Calculated properties

Br₆H₂Ir in C2/c, #15 by DFT-HSE06 => theoretical E_g^dir 0.96 eV
B₂Cs₂O₆Ti in R3̄m, #166 by r2SCAN shifted to the HSE06 gap => n(0) 1.81, electronic dielectric constant 3.29, optical constant n at 589 nm 1.85, long-wavelength birefringence 0.110, refractive-index anisotropy at 589 nm 0.124, reciprocal dispersive power 27
AlO₄W in P2₁/c, #14 by r2SCAN+U => C11 390 GPa, C12 179 GPa, C13 147 GPa, C22 335 GPa, C23 183 GPa, C33 471 GPa
LaIr2Al10 in Cmcm by DFT-r2SCAN => σ_abs/V for a small spherical nanoparticle in water at λ = 400–700 nm 11 μm²/μm³, σ_abs/V for a small spherical nanoparticle in water at λ = 700–1350 nm 3.6 μm²/μm³
BaNNb₃O₇ in Cm, #8 by r2SCAN shifted to the HSE06 gap => theoretical offset of the absorption onset above the band gap 0.00 eV, energy at which direct absorption first reaches 10 per micrometre 3.66 eV, coefficient of direct absorption for 589 nm light 0.00 per μm, ideal solar cell efficiency η (thickness L = 0.5 μm, direct absorption) 11.8 %
Ca₂Ir₃MnSi₄ in P4̄m2, #115 by DFT-r2SCAN => d_NN(Ir–Si) 2.40 Å, d_NN(Mn–Si) 2.44 Å, d_NN(Ca–Si) 3.10 Å
NiCm₂SnO₆ in P2₁/c, #14 by r2SCAN+U => d_NN(Sn–O) 2.06 Å, d_NN(Ni–O) 2.09 Å, shortest Cm–O bond length 2.32 Å
CoHfLa in P4/nmm, #129 by DFT-r2SCAN => absorptive part of the interband relative permittivity at 3 eV 18, absorptive part of the interband relative permittivity at 5 eV 8.3
Ag₂Sc₃ in I4/mmm, #139 by DFT-r2SCAN => formation energy from the elements -0.2 eV atom⁻¹
Au₁₁GaLa in C2/m, #12 by DFT-r2SCAN => d_NN(Au–Ga) 2.56 Å, Au–Au nearest-neighbor distance 2.75 Å, d_NN(La–Au) 3.34 Å
SSeTa in R3m, #160 by r2SCAN+rVV10 => μ_Ta 0.32 Bohr magnetons, μ_S 0.03 Bohr magnetons
Ga-1212 (Cu₂GaO₇Sr₂Y) by DFT-r2SCAN => main component V_zz of the EFG tensor at Cu -6.52 ×10²¹ V/m², asymmetry parameter of the electric field gradient at Cu 0.05, Cu NQCC (absolute value) 34.7 MHz, highest Cu NQR frequency 17.3 MHz, main component V_zz of the EFG tensor at Ga -9.34 ×10²¹ V/m², asymmetry parameter of the electric field gradient at Ga 0.21
CCl₁₈Cs₂Zr₇ in R3̄, #148 by DFT-HSE06 => theoretical E_g^dir 0.73 eV
CrFeMn in I4mm, #107 by DFT-r2SCAN => main component V_zz of the EFG tensor at Cr -0.13 ×10²¹ V/m², asymmetry parameter of the electric field gradient at Cr 0.00, Cr NQCC (absolute value) 0.471 MHz, highest Cr NQR frequency 0.236 MHz, main component V_zz of the EFG tensor at Mn -1.39 ×10²¹ V/m², asymmetry parameter of the electric field gradient at Mn 0.00
BiZnO3 in P-1 by DFT-r2SCAN => d_NN(Zn–O) 2.01 Å, d_NN(Bi–O) 2.06 Å
K₄(CO₃)₂·3H₂O in C2/c, #15 by r2SCAN+rVV10 shifted to the HSE06 gap => n(0) 1.52, electronic dielectric constant 2.32, optical constant n at 589 nm 1.53, long-wavelength birefringence 0.032, refractive-index anisotropy at 589 nm 0.034, reciprocal dispersive power 74 [expt.: refractive index = 1.474 (at 589 nm, least principal value)]